Simulation summary

Compound, Space group, System, Theory, Remark, Result
barium strontium manganese oxide BaSrMn₂O₅, P4/mmm, "Mn-site Zn (ZnMn), 1 out of 8", DFT (LDA), not the ground state, DOS within ~0.4 eV of E_F 0.235 states/eV per atom; spin polarization near the Fermi level 35.09 %; total spin moment per cell 26.78 μ_B; largest atomic spin magnetic moment 3.449 μ_B
La8Pd2Se2SO3, C2/m, -, DFT-PBEsol, -, DOS within ~0.4 eV of E_F 0.579 states/eV per atom; mixing energy relative to La₄PdSeS₂ and La₄PdSeO₂ in the P2/m structure 32.01 meV/atom
RuCu₈Al₃ intermetallic, P3m1, -, vdW-DF3-opt2, -, DOS within ~0.4 eV of E_F 0.367 states/eV per atom
Pt₆PdSn intermetallic, P4/mmm, "neutral Pt vacancy defect (VPt) (next to 4 Pd and 8 Pt), 32-atom host supercell", r²SCAN+SOC, -, DOS within ~0.4 eV of E_F 0.944 states/eV per atom
NbS (niobium monosulfide), P3m1, "Nb-site Re (ReNb), 1 out of 18", r²SCAN+SOC, -, DOS within ~0.4 eV of E_F 0.573 states/eV per atom
NbPt₂ intermetallic, Immm, "Pt-site In (InPt), 1 out of 18", hybrid DFT (HSE06), -, DOS within ~0.4 eV of E_F 0.395 states/eV per atom
PdNi₆ intermetallic, I4/mmm, -, rMS-RPBEl, -, DOS within ~0.4 eV of E_F 1.200 states/eV per atom; spin polarization near the Fermi level -70.46 %; largest atomic spin magnetic moment 0.775 μ_B
Nb₂W₂S₅Se₃, Pm, "Se-site P (PSe) (site 1 of 3), 1 out of 6", r²SCAN+D3(BJ), -, DOS within ~0.4 eV of E_F 0.472 states/eV per atom
yttrium gold antimonide Y₅Au₂Sb, I4/mcm, -, DFT-PBEsol, -, DOS within ~0.4 eV of E_F 0.903 states/eV per atom
magnesium lanthanum rhodium silicide MgLa₂Rh₄Si₃, P4̄m2, -, DFT (r2SCAN), -, DOS within ~0.4 eV of E_F 0.563 states/eV per atom
Ba₃Ca intermetallic, C2/m, -, hybrid DFT (HSE06), -, DOS within ~0.4 eV of E_F 1.377 states/eV per atom
TaO₂ (tantalum dioxide), I4₁/a, "Ta-site Sc (ScTa), 1 out of 8", DFT-PBEsol, -, DOS within ~0.4 eV of E_F 0.281 states/eV per atom
Nb₂W₂S₇Se, P1, "S-site Te (TeS) (site 6 of 7), 1 out of 28", rVV10, -, DOS within ~0.4 eV of E_F 0.525 states/eV per atom
In6AlP3As4, Cm, "Si substituting for As (site 4 of 4), 1 in 12", DFT-PBEsol, -, DOS within ~0.4 eV of E_F 0.439 states/eV per atom
MoAl₅ intermetallic, P6₃22, "Al-site Ru (RuAl) (site 2 of 3), 1 out of 40", r²SCAN+SOC, -, DOS within ~0.4 eV of E_F 0.254 states/eV per atom
tantalum tungsten molybdenum sulfide Ta₂WMoS₈, P3m1, -, optB86b-vdW, -, DOS within ~0.4 eV of E_F 0.331 states/eV per atom
BaPt4Al6, P-6m2, -, hybrid DFT (HSE06), -, DOS within ~0.4 eV of E_F 0.294 states/eV per atom
Ta₄C₂SiGe, P6̄m2, -, r²SCAN+SOC, -, DOS within ~0.4 eV of E_F 0.310 states/eV per atom
Sr₃Au₂ intermetallic, R3̄, "Au-site Ga (GaAu), 1 out of 12", optB88-vdW, -, DOS within ~0.4 eV of E_F 0.725 states/eV per atom
La2Ru2Al, Immm, "neutral Al vacancy, 35-atom cell", DFT-PBEsol, -, DOS within ~0.4 eV of E_F 0.686 states/eV per atom
cadmium tin sulfide Cd₃SnS₄, P4/mmm, -, HISS, -, DOS within ~0.4 eV of E_F 0.044 states/eV per atom
fluorite-type cobalt disilicide, -, "Co-site Sn (SnCo), 1 out of 8", HSE03, -, DOS within ~0.4 eV of E_F 0.175 states/eV per atom
iron manganese tin nitride Fe₂MnSnN, P4/mmm, "Fe-site Cu (CuFe), 1 out of 12", HISS, doubtful: the cell isn't fully relaxed, DOS within ~0.4 eV of E_F 0.207 states/eV per atom; spin polarization near the Fermi level 50.70 %; total spin moment per cell 54.9 μ_B; largest atomic spin magnetic moment 3.876 μ_B
niobium tungsten molybdenum sulfide NbW₂MoS₈, Pmm2, "neutral antisite S on the W sublattice (SW) (site 1 of 2), 24-atom host supercell", r²SCAN+D3(BJ), -, DOS within ~0.4 eV of E_F 0.364 states/eV per atom
ScRhNi₄ intermetallic, F4̄3m, -, hybrid DFT (HSE06), "doubtful: the cells may be in different spin or electronic states, so their differences needn't come from the stated change", DOS within ~0.4 eV of E_F 0.634 states/eV per atom; spin polarization near the Fermi level -60.94 %; largest atomic spin magnetic moment 0.782 μ_B
Ni6InSb, P4/mmm, "neutral Ni vacancy (next to 8 Ni and 4 Sb), 32-atom cell", HISS, "doubtful: the average over energy may be far from the value at the Fermi level itself, and can even change the other way", DOS within ~0.4 eV of E_F 0.394 states/eV per atom
hafnium tungsten titanium oxide HfW₂TiO₈, Imm2, "neutral O vacancy defect (VO) (site 1 of 4), 36-atom host supercell", DFT-PBEsol, doubtful: the cell isn't fully relaxed, DOS within ~0.4 eV of E_F 0.407 states/eV per atom
Sr9In3O2, P-3m1, "Ba substituting for Sr (12-fold site), 1 in 18", DFT (r2SCAN), -, DOS within ~0.4 eV of E_F 0.767 states/eV per atom
ScFeCo2Sb2, Pmn21, "Ru substituting for Fe, 1 in 4", r²SCAN+rVV10, -, DOS within ~0.4 eV of E_F 0.414 states/eV per atom; spin polarization near the Fermi level 43.43 %; total spin moment per cell 12.01 μ_B; largest atomic spin magnetic moment 3.189 μ_B
V₂Ru₃Fe₃ intermetallic, R3m, "Fe-site Os (Os(Fe)) (next to 1 Fe, 7 Ru and 6 V), 1 out of 12", DFT-PBEsol, -, DOS within ~0.4 eV of E_F 0.926 states/eV per atom; spin polarization near the Fermi level -4.91 %; total spin moment per cell 29.02 μ_B; largest atomic spin magnetic moment 2.786 μ_B
zirconium iridium phosphide ZrIr₅P, P4/mmm, -, DFT-PBEsol, -, DOS within ~0.4 eV of E_F 0.595 states/eV per atom
calcium zirconium platinum germanide Ca₂ZrPt₃Ge₄, P4̄m2, "Ge-site As (AsGe) (site 2 of 3), 12.5% As-doped", DFT (r2SCAN), -, DOS within ~0.4 eV of E_F 0.402 states/eV per atom